Simulation summary

WSSe (R3m), sheet, 2 layers; LDA (remark: doubtful); EA: 3.55 eV
VFeCoSi (F-43m), (110) surface, 4.0 Å film; PBE; electronic DOS in a window of about ±0.2 eV centered on the Fermi energy: 0.996 states/eV per atom; spin polarisation near the Fermi level: 3.90 %; maximum atom-resolved spin moment: 0.376 μ_B
(11-20)-oriented AgAuCuSn surface (No. 156), 8.4 Å film; PBEsol (remark: doubtful: the k-mesh, or the interpolation on it, may be too coarse); electronic DOS in a window of about ±0.2 eV centered on the Fermi energy: 0.327 states/eV per atom
(110)-oriented zinc-blende AlP surface, 5.8 Å film; PBEsol; surface energy: 1.06 J/m²
Ca4PBiO (No. 107), neutral vacancy on the oxygen sublattice (V_O), 35-atom cell, from the pure elements; MACE-MPA-0+D3(BJ) (machine-learned potential); defect formation enthalpy ΔHf: 6.90 eV
(10-10)-oriented ε-TaN surface (No. 189), 16.5 Å film; PBEsol; surface energy: 3.01 J/m²
Rb2IrF6 (P-3m1), neutral F interstitial, 27-atom cell, from the pure elements; SevenNet-l3i5 (machine-learned potential); defect formation enthalpy ΔHf: -0.97 eV
BaNi2As2 (C2/m), (001) surface, 7.9 Å film; PBE; surface energy: 0.57 J/m²
TaNbS4, sheet; BLYP (remark: doubtful); electronic DOS in a window of about ±0.4 eV centered on the Fermi energy: 0.675 states/eV per atom
Pb6S5Se (C2/m), (100) surface, 6.4 Å film; LAK (remark: doubtful: it includes the strain energy of another functional's geometry); surface energy: 0.55 J/m²
ordered In0.6Ga0.4P0.8As0.2 (No. 160); PET-OMat-S (machine-learned potential); modulus of rigidity (Hill average): 34.16 GPa; aggregate Young's modulus Y (VRH): 86.25 GPa; C11: 110.2 GPa; C12: 37.85 GPa; C13: 30.53 GPa; C33: 126.9 GPa
AuBe (P213), (001) surface, 9.3 Å film; PET-MAD-S 1.6 (machine-learned potential); surface energy: 1.23 J/m²
(010)-oriented GeSc2SeTe3 surface (No. 44), 11.6 Å film; HSE06; theoretical bandgap: 1.01 eV
MgZn2CdO4 (Pm); WC; cell volume per atom: 13.0 A^3/atom
(100)-oriented PdNiGe2 surface (No. 31), 5.3 Å film; PBEsol; surface energy: 1.41 J/m²
CdSb (Pbca); r2SCAN; a: 6.544 angstrom; lattice parameter b: 8.330 angstrom; lattice parameter c: 8.634 angstrom; ρ_calc: 6.611 g/cm^3; average nearest-neighbor distance: 2.828 angstrom; minimum distance between any two atoms: 2.827 angstrom; vs observed: a = 6.47 Å (300 K, on the paper's own axes), density = 6.66 g/cm³